crystal & symmetry & case & method & remark & maximum zone-center phonon frequency (no LO-TO splitting) [cm⁻¹] \\
\hline
Hg$_{2}$Ga$_{2}$S$_{3}$Te & P3m1 & P = 1 GPa & DFT-LDA & without LO-TO splitting & 258 \\